| Formula | Symmetry | System | Functional | Remark | Substitution energy [eV] |
|---|---|---|---|---|---|
| C7 Ge1 Si8 | #216 | N dopant on a C site (site 2 of 2), 1 in every 28 substituted | MACE-MPA-0 (machine-learned potential) | - | -0.1 |
| Ge1 Sb2 Sc2 Te7 | #164 | P dopant on a Te site (next to 3 Sc), 1 in every 21 substituted | HSE06 | doubtful: it includes the strain energy of another functional's geometry | 1.5 |
| C1 Nb6 P2 | #12 | vanadium dopant on a Nb site (14-fold site), 1 in every 18 substituted | MACE-MPA-0 (machine-learned potential) | - | 0.3 |
| Ga1 Sr3 Zn3 | #2 | Al dopant on a Zn site (next to 2 Zn), 1 in every 12 substituted | r2SCAN | - | 0.0 |
| Ge2 Ir2 Sr1 | #139 | Pt dopant on an Ir site, 1 in every 10 substituted | r²SCAN+SOC | doubtful: it includes the strain energy of another functional's geometry | -0.1 |
| ordered Ga0.8Al0.2P0.6Sb0.4 | #8 | In dopant on a Ga site (site 2 of 4), 1 in every 12 substituted | r²SCAN+rVV10 | - | 0.4 |
| ordered Sn0.6Ge0.4 | #22 | Al dopant on a Sn site (site 2 of 3), 1 in every 18 substituted | r²SCAN+SOC | doubtful: it includes the strain energy of another functional's geometry | 0.0 |
| Ga5 Mg6 N1 | #167 | Al dopant on a Ga site (10-fold site), 1 in every 10 substituted | r²SCAN+SOC | - | 0.4 |
| Ca1 La1 Se2 | #141 | S dopant on a Se site, 1 in every 16 substituted | optB88-vdW | doubtful: it includes the strain energy of another functional's geometry | -0.5 |
| Al1 N1 Y3 | #221 | In dopant on an Al site, 1 in every 8 substituted | HSE06 | - | -0.5 |
| Al1 La2 Si1 | #26 | Pb dopant on a Si site, 1 in every 8 substituted | PBEsol | - | 0.5 |
| Ca4PdN2 | Cmcm | Sr substituting for Ca (4-fold site), 1 in 16 | PET-OMat-S (machine-learned potential) | - | 0.2 |
| thoreaulite (Ta2SnO6) | - | Ge dopant on a Sn site, 1 in every 4 substituted | r²SCAN+rVV10 | - | 0.6 |
| Ag2HgGeTe4 | I-4 | Pt substituting for Ag (site 1 of 2), 1 in 8 | PBEsol | - | 0.3 |
| FeSi-type PdAl | - | Cu dopant on an Al site, 1 in every 16 substituted | HSE06 | - | 1.8 |
| As1 F6 Na1 Rb2 | #225 | Cd dopant on a Na site, 1 in every 4 substituted | LDA | doubtful: it includes the strain energy of another functional's geometry | 4.4 |
| BaNiGe | Pnma | Sb substituting for Ge, 1 in 8 | SevenNet-0 (machine-learned potential) | - | -0.6 |
| ordered Mg0.5Cd0.5Te | #8 | Zn dopant on a Cd site (site 1 of 2), 1 in every 12 substituted | MACE-MPA-0 (machine-learned potential) | - | 0.0 |
| O1 Sc1 Y3 | #166 | N dopant on an O site, 1 in every 7 substituted | MACE-MPA-0 (machine-learned potential) | - | 2.7 |
| As1 In3 Se4 Zn1 | #1 | Cd dopant on an In site (site 2 of 3), 1 in every 12 substituted | vdW-DF-cx | doubtful: it includes the strain energy of another functional's geometry | 1.0 |
| TaSi2 (tantalum disilicide) | #153 | Ir dopant on a Ta site, 1 in every 9 substituted | r2SCAN | - | 1.4 |
| ordered Sc0.125In0.875N | #12 | As dopant on a N site (site 1 of 4), 1 in every 16 substituted | vdW-DF-cx | doubtful: it includes the strain energy of another functional's geometry | 3.2 |
| Ag2 Ba1 Ga4 Pd1 | #166 | Cu dopant on a Pd site, 1 in every 4 substituted | PBEsol | - | 1.2 |
| orpiment (diarsenic trisulfide) | #14 | Sb dopant on a S site (site 1 of 3), 1 in every 24 substituted | MACE-MPA-0+D3(BJ) (machine-learned potential) | doubtful: it relaxed to a cell whose proportions differ from the given one's by over 8% | 1.2 |